Formula & Space group & System & Method & Remark & 2p binding-energy shift of V with respect to vanadium (V) on a Si site, q = +1 [eV] & V 2p shift, initial-state part, referenced to the vanadium (V, not a vacancy) on Si site defect in charge state +1 [eV] & Screening (final-state) component of the V 2p binding-energy shift vs. vanadium (V) substituting on the Si site, charge +1 [eV] \\
\hline
4H-SiC & P63mc & pair made of vanadium incorporated on the silicon sublattice and beryllium incorporated on the silicon sublattice, 4H polytype, charge -1, on the Si site with 4 C at 1.88 to 1.89 Å and the Si site with 4 C at 1.89 to 1.90 Å, atom: V with 4 C at 1.83 to 1.99 Å, part of the defect & r2SCAN ΔSCF & such values missed their lab check, which had only other elements & -1.02 & -1.04 & 0.02 \\